{"compound": "IrNi3B2", "space_group": "C2/m, monoclinic", "system": "(001) facet, d_slab = 12.0 Å", "method": "r²SCAN", "work function [eV]": 4.62}